DFT results

a mean-field microkinetic model on rev-vdW-DF2 (worse than guessing on published processes) run on Mo growth on Mo(110) by thermal ALD, half-cycle A: MoCl4, half-cycle B: CH3OH, doses: 10 Pa for 2 s then 100 Pa for 10 s, with 5 s purges (remark: this model missed its lab check; saturation is unsure, as dense layers rebuild the surface; no growth of Mo; that may be false, as this functional puts deposition too far uphill) finished: net per-cycle Mo growth at 100 °C = 0.00 atoms/nm², net per-cycle Mo growth at 200 °C = 0.00 atoms/nm², net per-cycle Mo growth at 300 °C = 0.00 atoms/nm²
a mean-field microkinetic model on r2SCAN+rVV10//rev-vdW-DF2 (worse than guessing on published processes) run on thermal atomic layer deposition of MoSi2 on the Si-terminated (10-11) surface of hexagonal MoSi2 using MoO2Cl2 followed by SiH3Cl, doses: 10 Pa for 2 s then 100 Pa for 10 s, with 5 s purges (remark: this model missed its lab check; some by-products' volatility is assumed; saturation is unsure, as dense layers rebuild the surface; no growth of MoSi2, with solid SiO2 favoured; that may be false, as this functional puts deposition too far uphill) finished: net per-cycle Mo growth at 100 °C = 0.00 atoms/nm², net per-cycle Si growth at 100 °C = 0.00 atoms/nm², net per-cycle Mo growth at 300 °C = 0.00 atoms/nm², net per-cycle Si growth at 300 °C = 0.00 atoms/nm², net per-cycle Mo growth at 400 °C = 0.00 atoms/nm², net per-cycle Si growth at 400 °C = 0.00 atoms/nm²